Calculated properties

With DFT (r2SCAN), we obtain for the recoil ejection of SiF2 from the surface of HF-modified H:Si(100)-(2×1) (1.7 added HF/nm², originally one H per dimer atom) (kick along the outward normal to the group SiF2 as a whole, which has 2 Si-Si bonds to the surface and whose Si lies 1.38 Å below the highest atom, 1.18 nm² cell at 0 K) a mean length of its Si-Si bonds to the surface (before the kick) of 2.34 Å, a mean Si-F bond length within the group (before the kick) of 1.60 Å and a Q_Bader(group) before recoil of -0.30 e.